DFT results

Compound & Space group & Case & Method & Calculated energy band gap [eV] \\
\hline
Ga3In2As4Sb & No. 160 & in the In2Ga3P4Sb lattice & LDA & 0.00 \\
HgMnS2 & No. 156 & in the CdHgS2 lattice & HISS & 1.49 \\
Pd3Ca2 & No. 71 & - & HSE12s & 0.00 \\
TlMgSb & No. 129 & - & HSE06 & 0.48 \\
LiScBaSSe2 & No. 63 & (100) in-plane biaxial strain of +2% & HISS & 2.55 \\
Th3Te3H3IBr2 & No. 8 & - & HSE06+D3(BJ) & 2.51 \\
Al2CoFe & No. 225 & 15 GPa & HSE12 & 0.00 \\
LiLaSrSSe2 & No. 63 & - & HSE06 & 2.58 \\
GaScY & No. 129 & in the YScSn lattice & PBEsol & 0.00 \\
Ir3Si & No. 140 & - & HSE06 & 0.00 \\
ZnCdHg2Te4 & No. 82 & - & r²SCAN+D4 & 0.46 \\
NaO2Cl & C2/c & - & DD-RSH-CAM & 7.27 \\